Crystal  Space group  Case  Method  Remark  Result
Mo2 W1  -  (110)-oriented film, ≈9 Å thick, Mo → Ta substitution at the outermost Mo sites  DFT (PBEsol)  -  WF 4.8 eV
Y2Sc3N5  C2/m  (100) surface, 9.5 Å film  DFT (PBEsol)  -  electron affinity 2.8 eV
Cd1 Hg2 Ni1 Pb2  R3̄m  -  DFT (PBEsol)  -  lattice parameter a 4.630 angstrom; unit cell dimension c 23.32 angstrom; density ρ 11.35 g cm⁻³; mean nearest-neighbour distance 2.694 angstrom; minimum distance between any two atoms 2.573 angstrom
SrCd2PSb  P3m1  (11-20) surface, 6.8 Å film  vdW-DF-cx  -  VBM depth below vacuum 4.0 eV
MoP  P-6m2  -  DFT (PBE)  -  E_form -0.7 eV per atom
H1 In1 O2  Pmn2₁  (100) facet, 6.7 Å thick layer  r2SCAN meta-GGA  -  electron affinity 4.7 eV
ordered Ga₀.₅Al₀.₅P  R3m  Cd-for-Al substitution (site 2 of 2), substitution level 1/8  DFT (PBEsol)  doubtful  net spin magnetisation per cell 0.482 μB; largest on-site spin moment 0.052 μB
As2 Au1 K5  P6₃/mmc  Ge-for-As substitution, substitution level 1/8  DFT (PBEsol)  doubtful: the moment doesn't fit the electron count, so bands are partly filled on this k-mesh  net spin magnetisation per cell 0.600 μB; largest on-site spin moment 0.089 μB
Bi2InSbTe6  Cm  -  r2SCAN+D3(BJ)  -  conduction-band effective mass 0.24 m0
Hg2ZnTe3  Imm2  (010) surface, 13.8 Å film  PBE+D3  -  VBM depth below vacuum 5.0 eV
CuAu-ordered In₀.₅Ga₀.₅Sb  P4̄m2  -  DFT-LDA  -  ω_max(Γ) of the simulation cell 204.3 cm-1; E_mix (ref. InSb and GaSb, both F4̄3m) 15.49 meV atom⁻¹
In1 Sb1 Se1 Te2  R3m  two-dimensional (2D) nanosheet, 1-layer-thick film  DFT-LDA  doubtful  electron affinity 3.8 eV
Cs2HF  R-3m  (11-20) surface, 4.3 Å film  DFT (PBEsol)  -  E_surf 0.2 J/m^2
ZrTiO4  C2/m  (110) surface, 3.7 Å film  DFT-LDA  doubtful: it includes the strain energy of another functional's geometry  E_surf 0.9 J/m^2
Ge1 Si1 W1  I4mm  -  optB88-vdW  -  calculated VBM–CBM gap 0.0 eV
Co1 Fe7  Im3̄m  neutral vacant Fe site (next to 2 Co and 6 Fe), 32-site supercell  DFT (PBE)  -  mean radial shift ⟨Δr⟩ of the defect's first neighbours (negative if inward) -0.075 angstrom; maximum host-atom displacement Δr_max 0.086 angstrom